DFT results

At the r²SCAN+rVV10 level, substitutional phosphorus on the selenium site (PSe) in orthorhombic GeSe shows a d_min(P–Ge), q = -1 of 2.42 Å and an off-center distance of the P dopant, charge state -1 of 0.12 Å.